Calculated properties

r2SCAN+rVV10 predicts that tetragonal MoPa2 (I4/mcm, tetragonal) has a magnetic moment of 0.0 μB/atom.